DFT results

* zinc-blende ZnSe, Au(Zn), lowest-energy configuration for each charge state: r2SCAN meta-GGA (remark: not checked against measurements) lowest of the three principal elastic dipole components, charge +1, Fermi level pinned to the VBM (positive = lattice dilation) 0.8 eV, middle of the three eigenvalues of the elastic dipole P, charge state q = +1, Fermi level pinned at the VBM, P > 0 for expansion 1.6 eV, largest elastic dipole eigenvalue at charge +1, Fermi energy at the valence-band maximum (positive if the lattice expands) 6.2 eV
* an isolated pair of neutral Lu and Re atoms, lowest electronic state found: scalar-relativistic r2SCAN energy of the next electron configuration found above the lowest at 0.4 Å separation 0.60 eV, energy of the next electron configuration found above the lowest at 0.45 Å separation 0.40 eV, energy of the next electron configuration found above the lowest at 0.5 Å separation 0.06 eV, energy of the next electron configuration found above the lowest at 1.5 Å separation 0.81 eV, energy of the next electron configuration found above the lowest at 1.6 Å separation 0.09 eV, energy of the next electron configuration found above the lowest at 1.8 Å separation 0.55 eV